Computed values

According to DFT-r2SCAN, orthorhombic Zn₃Ag₂La₃ (No. 63) has an interband ε2 (0.5 eV) of 103, an interband ε2 (0.75 eV) of 70, an interband ε2 (1 eV) of 49, an interband ε2 (1.25 eV) of 30, an interband ε2 (1.5 eV) of 22 and an interband ε2 (2 eV) of 14. According to r2SCAN+rVV10, Sr2InBi5 (I4/mmm) has an interband ε2 (0.5 eV) of 89, an interband ε2 (0.75 eV) of 75, an interband ε2 (1 eV) of 55, an interband ε2 (1.25 eV) of 37, an interband ε2 (1.5 eV) of 30 and an interband ε2 (2 eV) of 15. At the DFT-r2SCAN level, orthorhombic AlIrLa (No. 62) shows an interband ε2 (0.5 eV) of 49, an interband ε2 (0.75 eV) of 35, an interband ε2 (1 eV) of 46, an interband ε2 (1.25 eV) of 35, an interband ε2 (1.5 eV) of 27 and an interband ε2 (2 eV) of 16. According to DFT-r2SCAN, orthorhombic ZnRh₂CaSr (No. 44) has an interband ε2 (0.5 eV) of 45, an interband ε2 (0.75 eV) of 26, an interband ε2 (1 eV) of 18, an interband ε2 (1.25 eV) of 23, an interband ε2 (1.5 eV) of 16 and an interband ε2 (2 eV) of 13. According to DFT-r2SCAN, triclinic Al₅Ag₆ (No. 1) has an interband ε2 (3 eV) of 9.7 and an interband ε2 (5 eV) of 3.4. At the DFT-r2SCAN level, monoclinic Zn₂PtNi₂ (No. 12) shows an interband ε2 (3 eV) of 11 and an interband ε2 (5 eV) of 7.0. According to DFT-r2SCAN, rhombohedral Zn₃Sr₄ (No. 166) has an interband ε2 (3 eV) of 3.8 and an interband ε2 (5 eV) of 4.1. According to DFT-r2SCAN, trigonal Pt₆BaB₄ (No. 164) has an interband ε2 (0.5 eV) of 15, an interband ε2 (0.75 eV) of 7.0, an interband ε2 (1 eV) of 7.9, an interband ε2 (1.25 eV) of 9.9, an interband ε2 (1.5 eV) of 14 and an interband ε2 (2 eV) of 20. According to DFT-r2SCAN, TiCoNi2 (I4/mmm) has an interband ε2 (0.5 eV) of 15, an interband ε2 (0.75 eV) of 23, an interband ε2 (1 eV) of 26, an interband ε2 (1.25 eV) of 31, an interband ε2 (1.5 eV) of 34 and an interband ε2 (2 eV) of 33. According to r2SCAN+rVV10, Ba2PdCuSb2 (P-6m2) has an interband ε2 (0.5 eV) of 9.2, an interband ε2 (0.75 eV) of 9.6, an interband ε2 (1 eV) of 16, an interband ε2 (1.25 eV) of 4.8, an interband ε2 (1.5 eV) of 7.0 and an interband ε2 (2 eV) of 9.8. At the DFT-r2SCAN level, hexagonal Al₃RhLa₂ (No. 194) shows an interband ε2 (0.5 eV) of 51, an interband ε2 (0.75 eV) of 33, an interband ε2 (1 eV) of 33, an interband ε2 (1.25 eV) of 31, an interband ε2 (1.5 eV) of 28 and an interband ε2 (2 eV) of 24. At the DFT-r2SCAN level, Sr4PtAg (P4/mmm) shows an interband ε2 (0.5 eV) of 22, an interband ε2 (0.75 eV) of 27, an interband ε2 (1 eV) of 23, an interband ε2 (1.25 eV) of 25, an interband ε2 (1.5 eV) of 25 and an interband ε2 (2 eV) of 9.7. At the DFT-r2SCAN level, tetragonal Al₃MgCa (No. 119) shows an interband ε2 (0.5 eV) of 17, an interband ε2 (0.75 eV) of 20, an interband ε2 (1 eV) of 30, an interband ε2 (1.25 eV) of 18, an interband ε2 (1.5 eV) of 31 and an interband ε2 (2 eV) of 33. According to DFT-r2SCAN, tetragonal GaTiCo₂ (No. 123) has an interband ε2 (0.5 eV) of 19, an interband ε2 (0.75 eV) of 15, an interband ε2 (1 eV) of 11, an interband ε2 (1.25 eV) of 14, an interband ε2 (1.5 eV) of 13 and an interband ε2 (2 eV) of 23. According to DFT-r2SCAN, MoRu3P2 (Pmc21) has an interband ε2 (0.5 eV) of 22, an interband ε2 (0.75 eV) of 47, an interband ε2 (1 eV) of 39, an interband ε2 (1.25 eV) of 35, an interband ε2 (1.5 eV) of 40 and an interband ε2 (2 eV) of 35. At the DFT-r2SCAN level, tetragonal InCu₂Y₃ (No. 123) shows an interband ε2 (3 eV) of 13 and an interband ε2 (5 eV) of 7.6.